crystal & symmetry & case & method & remark & formation energy [eV] \\
\hline
WTi2SnS8 & C2/m & neutral W interstitial, 36-atom cell, from the pure elements & GGA-PBEsol & - & 0.73 \\
Sr2Mg6Zn3 & P31m & neutral Mg vacancy (8-fold site), 33-atom cell, from the pure elements & PET-MAD-S 1.6 (machine-learned potential) & - & 0.71 \\
Ta7Nb9 & Pm-3m & neutral Ta vacancy (site 3 of 3), 32-atom cell, Nb-rich & GGA-PBEsol & - & 2.53 \\
Ga6P5Sb & P3m1, trigonal & neutral missing Ga atom (v_Ga) (site 5 of 6), 48-atom simulation cell, with respect to the elemental phases & GGA-PBEsol & doubtful & 3.13 \\
Au3Pt12V & P4/mmm, tetragonal & neutral missing Pt atom (Va_Pt) (site 1 of 5), 32-atom simulation cell, with respect to the elemental phases & r²SCAN & - & 1.30 \\
tin(II) bromide & P63/m, hexagonal & neutral antisite Sn on the Br sublattice (Sn_Br) (2-fold site), 36-atom simulation cell, Sn-rich chemical potentials & r²SCAN & doubtful: it includes the strain energy of another functional's geometry & 2.17 \\
CuSn2SeS3 & R-3m & neutral S vacancy, 28-atom cell, from the pure elements & HSE & doubtful: it includes the strain energy of another functional's geometry & 0.73 \\
Nb3Pd2 & I4/mmm & neutral Pd vacancy, 25-atom cell, Pd-rich & SevenNet-l3i5 (machine-learned potential) & - & 2.46 \\
Pb2ScNaO6 & R3, rhombohedral & neutral Sc self-interstitial (Sc_i), 30-atom simulation cell, with respect to the elemental phases & HSE & doubtful: it includes the strain energy of another functional's geometry & -5.98 \\
AlGaAu2Ba & I-4m2, tetragonal & neutral antisite Al on the Ba sublattice (Al_Ba), 25-atom simulation cell, with respect to the elemental phases & SOGGA11 & doubtful: it includes the strain energy of another functional's geometry & 2.53 \\
InZr2Mg & I4/mmm, tetragonal & neutral H at an interstitial site (H_i), 32-atom simulation cell, with respect to the elemental phases & LDA & doubtful: it includes the strain energy of another functional's geometry & -0.88 \\
LuCa4B3O10 & Cm, monoclinic & neutral missing O atom (v_O) (site 5 of 6), 36-atom simulation cell, with respect to the elemental phases & HSE & - & 6.49 \\
CdAuKSe2 & P-1, triclinic & neutral Au self-interstitial (Au_i), 30-atom simulation cell, with respect to the elemental phases & PET-OMAD-S (machine-learned potential) & - & 0.92 \\
FeRu2Ta & Fm-3m, cubic & neutral antisite Fe on the Ta sublattice (Fe_Ta), 32-atom simulation cell, with respect to the elemental phases & MACE-MPA-0 (machine-learned potential) & - & 1.66 \\
CuRh2Ge & Fm-3m, cubic & neutral N at an interstitial site (N_i), 32-atom simulation cell, with respect to the elemental phases & MACE-MPA-0 (machine-learned potential) & - & 2.87 \\
W2V2CN3 & Fmm2, orthorhombic & neutral missing W atom (Va_W), 24-atom simulation cell, with respect to the elemental phases & OFR2 & doubtful: it includes the strain energy of another functional's geometry & 2.65 \\